r²SCAN+U predicts that ScGaCr2O6 (R3) has an O c-axis RMS displacement at 298 K of 0.069 Å and an rms displacement of O perpendicular to c at 298 K of 0.064 Å.